With B2GP-PLYP-D3(BJ)//ωB97X-D3(BJ), we obtain for the gas-phase dissociative ionization e⁻ + SnMe3(NHtBu) → SnMe2(NHtBu) + CH3⁺ + 2 e⁻ (remark: not checked against measurements) a thermochemical threshold E$_{th}$(0 K) of 12.56 eV.